Sr5Ag (space group P4/mmm) by r2SCAN → total DOS at the Fermi energy 0.35 per eV per atom, γ_bare 5.04 mJ/(mol K²)
Ag2Ba5Sn (space group I4/mcm) by r2SCAN → Drude plasma frequency 1.60 eV, RMS Fermi velocity 2.39 ×10⁵ m/s, ρλ 49.6 ×10⁻¹⁶ Ω m², minimum plasma energy ħω_p 1.37 eV, plasma frequency along the direction where it is highest 1.70 eV, best-axis ρλ 45.3 ×10⁻¹⁶ Ω m²
Mg5Pd2 (space group P63/mmc) by r2SCAN → lowest plasmon frequency 9.58 eV
UO2Cl2 (space group Pnma), at 300 K by r2SCAN → median lifetime of phonons carrying heat along the best-conducting direction 6.8 ps
wurtzite indium nitride (space group P6_3mc), N self-interstitial by HSE06 (remark: further charges may be stable) → ε(+3/+2) − Ev 0.05 eV, Ec − ε(+3/+2) 0.62 eV, ε(+2/+1) − Ev 0.55 eV, Ec − ε(+2/+1) 0.12 eV
ZnPd2AuO6 (space group Cmmm) by r2SCAN → Vzz at the Au nucleus 33.7 ×10²¹ V/m², EFG asymmetry (Au) 0.26
CaHgP2Sr (space group Cmc2_1) by r2SCAN+rVV10 → Vzz at the Hg nucleus 21.2 ×10²¹ V/m², EFG asymmetry (Hg) 0.34, absolute value of the nuclear quadrupole coupling constant of mercury 199 MHz, highest zero-field quadrupole resonance frequency of the Hg nuclei 101 MHz
AgInSeTe (space group Cc) by GW (G0W0 from r2SCAN) → calculated bandgap energy 1.06 eV
Co2GaHf (space group P4/mmm) by r2SCAN+SOC → orbital moment of Hf for c-axis magnetisation 0.000 μB
HgWO4 (space group C2/c) by r2SCAN → Vzz at the Hg nucleus -48.9 ×10²¹ V/m², EFG asymmetry (Hg) 0.46, absolute value of the nuclear quadrupole coupling constant of mercury 458 MHz, highest zero-field quadrupole resonance frequency of the Hg nuclei 237 MHz
ScMnPd6 (space group P4/mmm) by r2SCAN+SOC → orbital moment of Mn for c-axis magnetisation 0.012 μB, Mn orbital magnetic moment (spin quantization axis along a) 0.013 μB
LiNbO3-type magnesium titanate (space group R3c), antisite Ti on the Mg sublattice by DD-RSH-CAM (remark: further charges may be stable) → Ec − ε(+2/+1) 2.07 eV, Ec − ε(+1/-1) 0.99 eV
Cu3Ir (space group R-3m), 193Ir Mössbauer spectrum by r2SCAN → quadrupole splitting ΔEQ of Ir 1.89 mm/s, Vzz at the Ir nucleus 12.2 ×10²¹ V/m², EFG asymmetry (Ir) 0.00
Mg2O8Ti3 (space group P6_3mc), Ti self-interstitial by r2SCAN with HSE06 band edges (remark: further charges may be stable) → ε(+4/+3) − Ev 3.50 eV, Ec − ε(+4/+3) 0.89 eV
Sr2AuO3 (space group Immm) by r2SCAN → fraction of daylight transmitted by a 10-nm-thick film 82 %
Nb3RuS6 (space group P6_322) by r2SCAN → antiferromagnetic transition temperature 23 K, mean-field ordering temperature 29 K, energy span of the magnon dispersion 58 meV